Crystal  Space group  System  Method  Remark  Result
rhodium monosilicide  Pnma  0.2 at.% excess Rh  r²SCAN + dilute-defect thermodynamics  this method missed its lab check on diffusion in compounds; a lower path may exist  effective diffusion activation energy, Rh vacancy mechanism, c direction, 300 °C, including vacancy formation and migration 7.15 eV; Q_eff ∥ c (300 °C, Rh antisite-vacancy pair, formation + migration) 1.54 eV; Q_eff ∥ c (300 °C, Si antisite-vacancy pair, formation + migration) 12.25 eV; effective Ea of diffusion by the divacancy mechanism at 300 °C, c direction, sum of formation and migration energies 5.55 eV; apparent activation energy for diffusion parallel to c by the Rh interstitial mechanism at 300 °C, formation and migration energies combined 3.69 eV
CH3NH2 on Al/Rh-terminated RhAl(110)  -  -  rev-vdW-DF2  this method missed its lab check  adsorption energy E_ads (negative = bound) -1.07 eV; formation energy relative to CH4(g), NH3(g) and H2(g) -0.03 eV